Computed values

According to PBEsol, a (112̄0) slab of Li₄CaMgSi₂ (space group R3m, No. 160) (9.0 Å thick) has a mean distance to the closest neighbouring atom of 2.637 Å, a slab thickness between the outermost nuclei of 7.239 Å and a shortest nearest-neighbor distance of 2.511 Å.

At the PBE level, a (100) slab of ordered Ga₀.₈Al₀.₂Sb (space group Imm2, No. 44) (6.6 Å thick) shows a mean distance to the closest neighbouring atom of 2.683 Å, a slab thickness between the outermost nuclei of 4.917 Å and a shortest nearest-neighbor distance of 2.669 Å.

According to PBE, the (11-20) surface of Al2PAs (space group R3m) (6.0 Å film) has a mean distance to the closest neighbouring atom of 2.394 Å, a slab thickness between the outermost nuclei of 4.539 Å and a shortest nearest-neighbor distance of 2.334 Å.

According to PBE, a (110) slab of Ge₂N₂O (space group Imm2, No. 44) (11.8 Å thick) has a mean distance to the closest neighbouring atom of 1.801 Å, a slab thickness between the outermost nuclei of 10.08 Å and a shortest nearest-neighbor distance of 1.748 Å.

According to PBE, a (010) slab of Ge₅SSeTe₃ (space group Cm, No. 8) (6.2 Å thick) has a mean distance to the closest neighbouring atom of 2.573 Å, a slab thickness between the outermost nuclei of 4.186 Å and a shortest nearest-neighbor distance of 2.230 Å.

According to PBE, a (010) slab of Rb₂Cs₂Se₃S₃ (space group Cm, No. 8) (15.9 Å thick) has a mean distance to the closest neighbouring atom of 2.722 Å, a slab thickness between the outermost nuclei of 15.65 Å and a shortest nearest-neighbor distance of 2.080 Å.

At the PBE level, a (0001) slab of C40 tantalum disilicide (8.8 Å thick) shows a mean distance to the closest neighbouring atom of 2.598 Å, a slab thickness between the outermost nuclei of 6.777 Å and a shortest nearest-neighbor distance of 2.543 Å.

According to PBEsol, a (112̄0) slab of FeCo₆ (space group R3̄m, No. 166) (4.9 Å thick) has a mean distance to the closest neighbouring atom of 2.357 Å, a slab thickness between the outermost nuclei of 3.794 Å and a shortest nearest-neighbor distance of 2.344 Å.